Simulation summary

Formula; Space group; System; Theory; Remark; Result
perovskite CaTiO3 with 2 K for Ca and 2 Nb for Ti in 8 formula units; -; one quasi-random cell, stress-free, space group Cc, pseudocubic axes a ≤ b ≤ c; r²SCAN+rVV10; not checked against measurements; "a-axis length 3.854 Å; cell parameter along the b axis 3.854 Å; lattice parameter c 3.895 Å; cell volume per formula unit 57.87 Å3"
cyclo[C(O)CHCH2CHCHCHCHCH]* + * → cyclo[C(O)CCH2CHCHCHCHCH]* + H* over Rh(100); -; -; rev-vdW-DF2; this method missed its lab check; reaction barrier measured from the adsorbed reactant 0.99 eV
Si2CN4 (silicon carbodiimide nitride); Aea2, orthorhombic; Ta dopant on a Si site (Ta_Si); r2SCAN; -; "Bader charge on Ta for defect charge state q = +1 2.67 e; Bader charge on Ta for defect charge state q = 0 2.31 e; Bader charge on Ta for defect charge state q = -1 2.59 e; Bader charge on Ta for defect charge state q = -2 2.27 e; Bader charge on Ta for defect charge state q = -3 1.96 e"
a-SiOCN (11 at.% H, Si40O40N18C10H14 supercell); -; reaction Si-C + CH3OH → Si-OCH3 + H-C of one molecule with one Si-C bond, at a 1.98 Å bond chosen for low transition-state and product energies, attacked Si: 2 O + 1 N + 1 C, leaving C: 2 H + 2 Si at 97°, 109° and 140° to the bond; r²SCAN+rVV10; "this method missed its lab check on reaction energies; the glass is a bond-switching model"; overall reaction energy from the free gas molecule and guest-free glass to the product (negative if downhill) -3.23 eV
the aqueous reaction H2O2 + In(OH)2(NHInF(OH)(H2O))(H2O) → InF(OH)(OOH)(H2O) + In(OH)2(NH2)(H2O); -; undissociated molecules at 1 mol/L in pure water, no explicit solvent; r²SCAN-D4/SMD//B3LYP-D4; checked against only a few measurements; change in Gibbs energy on reaction at 25 °C 17.1 kJ/mol
zircon-type ZrSiO4; -; pair made of an Al dopant on a Si site and interstitial H (Al_Si–H_i), charge +1, spin 1/2, about C1 symmetry, nucleus: Zr with 8 O at 2.06 to 2.32 Å, 2.23 Å from the atom with the most spin; PBEsol on HSE06 geometries; the isotropic part lacks core polarization; axial hyperfine parameter b of ⁹¹Zr (defined by A∥ = a + 2b) 0.28 MHz
(01-12) InF3 surface; -; "ligand transfer F* + AlCl(CH3)2 → CH3* + AlFCl(CH3), which hands CH3 to a top In atom (originally bonded to 6 F; already with 2 CH3 in place of as many F), 1.17 nm^2 surface supercell"; rev-vdW-DF2//r²SCAN+rVV10; "not checked against measurements; other bonds change too"; "ΔE (separated reactants → separated products) -0.24 eV; energy of reaction from the isolated reactants to the adsorbed products, without desorption -2.77 eV; E_des(product) 2.53 eV"
SiH3SiH2 adsorbed on Si-terminated Mo3Si(110) precovered with 3.0 CO per nm²; -; 1.35 nm² cell; rev-vdW-DF2; an adsorbate has partly split; "net adsorbate charge (Bader partitioning of the electron density) -0.37 e; change in surface work function after adsorption -0.21 eV; highest harmonic vibrational frequency of the adsorbate 2144 cm-1"
bare monoclinic ZrO2(-111); -; "O atom (bonded to C, and to Zr of the surface; O-C 1.19 Å, O-surface Zr 2.37 Å) of intact adsorbed CoCp(CO)2, coverage 0.75 per nm²"; r²SCAN on r²SCAN+rVV10 geometries; -; ground-state partial charge on O from Bader analysis -1.27 e
ordered In0.75Al0.25As; P-43m, cubic; Pt dopant on an In site (Pt_In), ordered alloy; HSE06; -; "nearest-neighbour Pt–As distance, charge state +1 2.43 Å; Δr(Pt) from the lattice site, q = +1 0.09 Å"
TaC (tantalum(IV) carbide); Fm-3m, cubic; Cd dopant on a Ta site (Cd_Ta), chemical potentials bounded by the elemental phases or spontaneous vacancy formation, competing compounds not considered; r2SCAN; not checked against measurements; "solution energy of Cd under Ta-rich conditions, relative to bulk Cd 4.27 eV; solution energy of Cd under C-rich conditions, relative to bulk Cd 3.64 eV"
the reaction O3* → O2* + O* on Ir(111) precovered with 2.9 PF3 per nm²; -; 1.03 nm² cell; RPBE//rev-vdW-DF2; "not checked against measurements; a stray imaginary mode, so a lower structure may lie near; an adsorbed state may be short-lived; it may split as it lands"; ΔE_rxn (species adsorbed separately) -2.01 eV
isolated Ti atom dissolved interstitially in an amorphous Si-rich SiN:H dielectric (H atomic fraction 13%); -; q = +4, midgap Fermi level, mean over the most stable site in each supercell; HSE06 on r²SCAN geometries; "not checked against measurements; the glass is a bond-switching model; charge or spin leaves the guest in some cells; an electronic state is unsure; the guest binds to a flaw of the glass in some cells"; E_sol vs. isolated Ti atom 1.57 eV
a single Re adatom on Au(111); -; -; RPBE; the same calculation in r2SCAN+rVV10 missed its lab check on metal adatoms; E_ads (vs. isolated atom, negative = bound) -2.234 eV
MeCpPtMe3 + HBr gas-phase protolysis to Pt(CH3)3Br + MeCpH; -; MeCpH: 1-methylcyclopentadiene; transition-state theory with Eckart tunneling on ωB97M-V//ωB97X-D3(BJ); this method missed its lab check on rates; "log10 P_rxn (per collision, T = 100 °C, high-pressure limit) -15.5; log10 P_rxn (per collision, T = 200 °C, high-pressure limit) -13.1; log10 P_rxn (per collision, T = 300 °C, high-pressure limit) -11.6; log10 P_rxn (per collision, T = 400 °C, high-pressure limit) -10.5"
amorphous InGaZnO4 (cooled at 270 K/ps); -; "In atom (with a share of the trapped electrons; neighbours O at 2.16, 2.22, 2.23 and 2.34 Å; nearest metal Zn at 2.61 Å; 1.88 Å from the defect) at an O vacancy with one H 3.6 Å away (charge -1; as H on metal; the missing O was bonded to 2 In and 1 Ga; the metals nearest to the vacant site are Zn at 1.5 Å, In at 1.9 Å, Zn at 2.1 Å, Zn at 2.6 Å and Ga at 3.0 Å)"; LAK ΔSCF on r²SCAN geometries; "not checked against measurements; a learned potential made the glass; metals trap two of the electrons, and in HSE06 such forms are almost never as stable as charge +1; includes a lasting rearrangement of the glass; without the cell's charged background, about 0.2 eV higher per unit of positive charge"; ΔBE(In 3d) relative to the In mean in the defect-free film -0.10 eV